Simulation summary

Calculations on the gas-phase dissociation InH(NEt2)⁻ → In(NEt2)⁻ + H with ωB97M-V//ωB97X-D3(BJ) (remark: not checked against measurements) yield an energy of dissociation at 0 K of 2.67 eV.

Calculations on the gas-phase dissociative ionization e⁻ + Mo(O)MeCl → Mo(O)Me⁺ + Cl + 2 e⁻ with CCSD(T)//ωB97X-D3(BJ) (remark: not checked against measurements; some of this molecule's thresholds have a large triples correction) yield a thermochemical threshold at 0 K of 12.17 eV.

With r²SCAN+rVV10 on rescaled rev-vdW-DF2 geometries, we obtain for P in place of one N atom 0.8 Å below the N-terminated ε-TaN(10-11) surface (remark: the same calculation in rev-vdW-DF2 missed its lab check on pure metals) a substitution energy (P taken from gaseous PH3 minus 3/2 H2, N returned to gaseous NH3 minus 3/2 H2) of 0.13 eV and an impurity segregation energy, E(this site) − E(same site type 4.8 Å deep) of -3.14 eV.

With r²SCAN+rVV10//rev-vdW-DF2, we obtain for solid Ru(C11H17)(C7H5F6) (C11H17 has SMILES CCc1c(C)c(C)[c-](C)c1C, C7H5F6 has SMILES C=C(C=C([CH2-])C(F)(F)F)C(F)(F)F) (molecular P21 phase with a 2-formula-unit primitive cell) (remark: the same calculation in rev-vdW-DF2 missed its lab check on differences between like compounds) a ΔE$_{sub}$ (static, no vibrations) of 124.4 kJ/mol and a sublimation enthalpy at 298 K, estimated as the static lattice energy magnitude minus 2RT of 119.4 kJ/mol.

With PBE0-D3(BJ)//ωB97X-D3(BJ), we obtain for the gas-phase abstraction reaction of H atoms with NbBr$_5$ to give NbBr$_4$ and HBr (remark: the same calculation in ωB97M-V missed its lab check on activation energies) an activation enthalpy at 298 K relative to the separated reactants on the doublet surface of -5.6 kJ/mol.

Calculations on Ge-doped wurtzite AlN with Ge on 18.8% of cation sites and charge-compensating vacancies on 6.25% of cation sites (fully relaxed, single Al$_{36}$Ge$_9$N$_{48}$ SQS) with r2SCAN meta-GGA yield a √(C$_{33}$^D/ρ) of 9.80 km s⁻¹.

With harmonic transition-state theory on RPBE//rev-vdW-DF2, we obtain for the reaction CCH2CH2CCCH2CHC* → CCH2CH2C* + CCH2CHC* on Ir(211) precovered with 3.7 O per nm² (1.09 nm² cell) (remark: the layer rearranges into a higher form than its reference, and a lower one may exist) a log₁₀ of the forward rate constant k$_f$ (s⁻¹) at 200 °C of 2.2, a log₁₀ of the forward rate constant k$_f$ (s⁻¹) at 300 °C of 4.1 and a log₁₀ of the forward rate constant k$_f$ (s⁻¹) at 400 °C of 5.4.

With ωB97M-V//ωB97X-D3(BJ), we obtain for the gas-phase dissociative ionization e⁻ + Ga(AsH3) → Ga + AsH3⁺ + 2 e⁻ (remark: not checked against measurements) a thermochemical threshold at 0 K of 9.80 eV.